DFT results

[transition-state theory on rev-vdW-DF2//r2SCAN+rVV10] amorphous SiO2 with 4.1 OH per nm², reaction O-H* + MoF6 → O-MoF5* + HF at a full inhibitor layer of ethanol (bound by EtOH + OH* → C2H5O* + H2O; 3.4 per nm²), less one molecule per cell,, 1.45 nm² cell, gas at 10 Pa (remark: not checked against measurements; one patch of a glass that a learned potential made; the slab has a lower form; with estimated vibrations): log10 of the net rate per site in s⁻¹ at 250 °C, ignoring competing reactions = -5.0, log10 of the net rate per site in s⁻¹ at 400 °C, ignoring competing reactions = -4.1, log10 of the net rate per site in s⁻¹ at 550 °C, ignoring competing reactions = -3.5